- amorphous mixed oxide of indium, gallium and zinc in the atomic proportions 2:2:1, O atom (bonded to 1 In, 2 Ga and 1 Zn; 3.44 Å from the defect) at interstitial H (charge +1; as a hydroxyl; nearest metals Zn at 2.4 Å, In at 2.4 Å, Zn at 2.6 Å, Ga at 2.7 Å and Zn at 2.9 Å): DFT (r2SCAN) (remark: such values missed their lab check; a learned potential made the glass) ¹⁷O quadrupole coupling constant (C_Q) -2.47 MHz, asymmetry η_Q of the quadrupole coupling tensor 0.38
- gaseous B(NHMe)3, name: tris(methylamino)borane: B2GP-PLYP-D3(BJ)//ωB97X-D3(BJ) ionisation energy (vertical) 8.16 eV
- *CH3C → *CH2C + *H on NbSi2(10-12) (Si-terminated): r2SCAN+rVV10//rev-vdW-DF2 (remark: not checked against measurements) reaction energy at infinite separation of the adsorbed species 0.04 eV
- zincblende boron arsenide, La_B center, each chemical potential set to the energy per atom of the pure element: hybrid DFT (HSE06) (remark: not converged with the cell's size; a hybrid suits this metal reservoir poorly; not checked against measurements) midgap formation energy 5.19 eV, thermodynamically stable charge state at E_F = E_VBM + E_g/2 0.00 e, defect formation energy ΔH_D,q (q = +1, E_F = E_V) 4.82 eV, defect formation energy ΔH_D,q (q = 0, E_F = E_V) 5.19 eV
- bare (110)-oriented molybdenum surface, surface Mo atom (bonded to 10 Mo, and to Cl of the adsorbate; level with the adsorbate-free surface's top heavy atom; one of 7 alike) beside reacted Si(nPr)Cl3 (split into C3H7Si (on Mo) and 3 × Cl (on Mo)), adsorbed at an areal density of 0.89/nm²: r2SCAN ΔSCF on r2SCAN+rVV10 geometries (remark: its lab check passed, but had no case like this; other products may be lower) Mo 3d5/2 core-level binding energy relative to E_F (calibrated against one experimental peak) 227.73 eV, binding energy offset of the molybdenum 3d5/2 photoemission peak from the substrate's own peak -0.17 eV, Mo 3d5/2 BE shift from the substrate line (initial-state part only) -0.01 eV, final-state contribution to the Mo 3d5/2 core-level shift relative to the substrate peak -0.16 eV
- amorphous Al2O3 with 7.2 OH per nm², C atom (bonded to 3 H and C) of intact adsorbed EtOH, coverage 0.90 per nm²: r2SCAN ΔSCF on r2SCAN+rVV10 geometries (remark: not checked against measurements; one small patch, and a learned potential made the glass; the surface is metastable, as it has a lower form) core-level C 1s binding-energy shift (relative to C bonded to 3 H and C in gaseous EtOH) -0.07 eV, initial-state part of the C 1s shift (relative to C bonded to 3 H and C in gaseous EtOH) 0.89 eV, final-state (screening) part of the C 1s shift (relative to C bonded to 3 H and C in gaseous EtOH) -0.96 eV
- monoclinic zirconia, Va_O–Va_O, ground-state configuration in each charge state: DD-r2SCAN (remark: its two charges lie on unlike sites or axes; not checked against measurements) (0/1+) defect level above the top of the valence band 4.55 eV, pressure coefficient of ε(+1/0) − E_V 10 meV/GPa, d[E_C − ε(+1/0)]/dP -8 meV/GPa
- Nb(110) with 7.3×10¹⁴ F/cm² on its terrace, etch step *NbF2 + *F → NbF3(g) (the Nb is an adatom, and takes F from the terrace), periodic surface cell, 1.23 nm² in area: transition-state theory on r2SCAN+rVV10 (remark: not checked against measurements; the products lie above the transition state) base-10 logarithm of the rate constant over the barrier, in s⁻¹, at 25 °C 0.2, base-10 logarithm of the rate constant over the barrier, in s⁻¹, at 250 °C 5.7, base-10 logarithm of the rate constant over the barrier, in s⁻¹, at 600 °C 8.6
- glassy Ga2O3, Ga atom (bonded to 4 O; to 5 O without the defect; 2.71 Å from the defect) at an O vacancy (charge +2; the missing O was bonded to 3 Ga; nearest metals Ga at 2.3 Å, Ga at 2.4 Å, Ga at 2.7 Å, Ga at 3.0 Å and Ga at 3.3 Å): DFT (r2SCAN) (remark: not checked against measurements; a learned potential made the glass; without the cell's charged background, about 0.2 eV higher per unit of positive charge; with the core hole its sign may differ) Ga 1s binding energy shift without final-state effects, relative to the Ga average in the defect-free film 0.79 eV, initial-state ΔBE(Ga 1s) vs. the same atom without the defect 0.87 eV
- amorphous mixed oxide of indium, gallium and zinc in the atomic proportions 4:2:3, O atom (bonded to 2 In, 1 Ga and 1 Zn; 3.97 Å from the defect) at interstitial H (charge -1; as a hydroxyl; nearest metals Zn at 2.7 Å, Ga at 2.7 Å, Zn at 2.7 Å, In at 2.8 Å and In at 3.0 Å): LAK on r2SCAN geometries (remark: such values missed their lab check; a learned potential made the glass; metals trap two of the electrons, and in HSE06 such forms are almost never as stable as charge +1; includes a lasting rearrangement of the glass; the sign means little, as η is near 1) ¹⁷O quadrupole coupling constant (C_Q) 1.25 MHz
- gas-phase reaction BMe2(NHMe) → BHMe2 + HN=CH2: transition-state theory on PBE0-D3(BJ) (remark: not checked against measurements; the saddle lies below the separated products) decadic logarithm of k∞ in s⁻¹ at a temperature of 200 °C -15.8, decadic logarithm of k∞ in s⁻¹ at a temperature of 300 °C -10.7, decadic logarithm of k∞ in s⁻¹ at a temperature of 400 °C -7.2
- Si2Cl6 on Si-terminated TaSi2(10-12): optB88-vdW//rev-vdW-DF2 (remark: the same calculation in rev-vdW-DF2 missed its lab check) ΔE_ads (negative for stable adsorption) -0.67 eV, ΔE_form with HCl, SiH4 and H2 gases as the energy reference -5.58 eV
- non-crystalline TiO2 with 4.1 surface OH groups per square nanometer, HfCl4 adsorbed on a full inhibitor layer of butylphosphonic acid (bound by BuPO3H2 + OH* → PC4H10O3* + H2O; 3.4 per nm²), 1.46 nm² of surface per supercell: optB88-vdW//r2SCAN+rVV10 (remark: not checked against measurements; one patch of a glass that a learned potential made) adsorption energy for molecular (undissociated) adsorption, negative if favourable -1.57 eV
- monoclinic HfO2 [P21/c], Zr on Hf's site, charge -1, spin 1/2, about C1 symmetry, nucleus: Hf with 7 O at 2.06 to 2.25 Å, 3.41 Å from the atom with the most spin: hybrid DFT (HSE06) (remark: hardly checked against measurements for such a metal; the orbital term is left out, and may be large; the isotropic part lacks core polarization) ¹⁷⁷Hf isotropic hyperfine parameter a_iso 12.9 MHz, ¹⁷⁷Hf dipolar HFC A_dip (A∥ = A_iso + 2A_dip) -0.69 MHz
- Ti-for-Si substitution at the (112)[1-10] symmetric tilt grain boundary in MoSi2 with the C11b structure, solute on a boundary-plane Si site, areal density one per 0.82 nm²: DFT (r2SCAN) (remark: not checked against measurements; the solute relaxes over 1 Å off that site) energy of the segregated solute minus that of the solute on a substitutional site in bulk MoSi2 -1.28 eV
- Pca2_1 ZrO2:Al with 6.25% Al on the cation sublattice and 1.56% compensating plus 1.56% uncompensated V_O on the O sublattice, unstressed, one Zr30Al2O62 SQS, uniform polarization inversion, polar → tetragonal → reversed polar: r2SCAN+rVV10 (remark: this method missed its lab check; real films switch at far lower fields) intrinsic coercive field from max. dE/dP along the path, forward switching 10.4 MV/cm, intrinsic coercive field from max. dE/dP along the path, backward switching 4.1 MV/cm